Calculated properties

Q: What does RPBE//r2SCAN+rVV10 give for the removal of one surface atom as GaBr3(g) on GaN(0001) with 75% of the surface Ga atoms terminated by NH$_{2}$ and 25% by NH$_{3}$, after replacement of 8.6 NH$_{2}$/nm² with Br (1.05 nm² supercell) (remark: not checked against measurements; a rebuilt layer, which a real surface needn't reach; an upper bound; the polar slab has an unscreened field)?
A: The ΔE$_{removal}$ at the most favorable site found, with any ligands drawn from the surface is 0.00 eV.